PET-OMat-S (machine-learned potential) gives KNaAsH in P3m1 an E_f of -0.34 eV per atom.
DFT-LDA gives InAl₂AsP₂ in P3m1 an E_f of -0.45 eV per atom.
rSCAN gives CsNaSn2Cl6 in R3 (remark: doubtful: it includes the strain energy of another functional's geometry) an E_f of -1.53 eV per atom.
GGA-PBEsol gives Ba3HfSn2O9 in P-3m1 an E_f of -2.75 eV per atom.
PET-OMAD-S (machine-learned potential) gives TiCu₂Zn in Fm3̄m an E_f of -0.19 eV per atom.
DFT-LDA predicts that NaSr2AsO in P4/mmm has an E_f of -1.74 eV per atom.
GGA-PBEsol predicts that PtCd₂In in P4/mmm has an E_f of -0.15 eV per atom.
HSE06 hybrid DFT gives ScPtCuIn in F-43m an E_f of -0.79 eV per atom.
TM gives Hf₃MoRu₂ in P4/mmm an E_f of -0.54 eV per atom.
OFR2 predicts that Ni₄AuSn₃ in P4/mmm (remark: doubtful: it includes the strain energy of another functional's geometry) has an E_f of -0.03 eV per atom.
r2SCAN meta-GGA predicts that TiSn₃C₄ in P3m1 has an E_f of 0.46 eV per atom.
MACE-MPA-0 (machine-learned potential) predicts that Zr2FeRh in P4/mmm has an E_f of -0.50 eV per atom.
rev-vdW-DF2 predicts that SnP in C2/m (remark: doubtful: it includes the strain energy of another functional's geometry) has an E_f of 0.03 eV per atom.
MS-PBEl gives VWSe₂Te₂ in P3m1 (remark: doubtful: it includes the strain energy of another functional's geometry) an E_f of -0.39 eV per atom.
HSE06+D3(BJ) gives In₆Te₅S in Cm an E_f of -0.41 eV per atom.
r²SCAN-L predicts that SrPd₂SiP in I4mm has an E_f of -0.79 eV per atom.
GGA-PBEsol predicts that Mg₃CdZn₂S₆ in P3m1 has an E_f of -1.08 eV per atom.
DFT-LDA predicts that BiGaO₃ in Cm (remark: doubtful: it includes the strain energy of another functional's geometry) has an E_f of -1.89 eV per atom.
GGA-PBEsol predicts that ScMn₂Si₂ in I4/mmm has an E_f of -0.62 eV per atom.
MS-PBEl predicts that HfTiMnRh in P4mm has an E_f of -0.64 eV per atom.
MS-B86bl gives Lu3Pd6Ag2Au in C2/m (remark: doubtful: it includes the strain energy of another functional's geometry) an E_f of -0.80 eV per atom.
r²SCAN+D3(BJ)-ATM gives Rb₆OTe₂ in Fm3̄m an E_f of -1.22 eV per atom.
MACE-MPA-0 (machine-learned potential) gives CaMgAg4 in F-43m an E_f of -0.22 eV per atom.
GGA-PBEsol predicts that GaGeO3 in P-31m has an E_f of -1.71 eV per atom.